Simulation summary

formula & symmetry & theory & spin polarisation of the current, negative for the minority spin [%] & lowest plasma frequency of any direction [eV] & highest plasma frequency of any direction [eV] & resistivity times mean free path [10⁻¹⁶ Ω m²] & resistivity times mean free path, along the best axis [10⁻¹⁶ Ω m²] & resistivity times mean free path, along the worst axis [10⁻¹⁶ Ω m²] \\
\hline
TlPb4Se5 & I4/m & DFT (r2SCAN) & 0.00 & 2.14 & 2.51 & 47.7 & 40.6 & 52.2 \\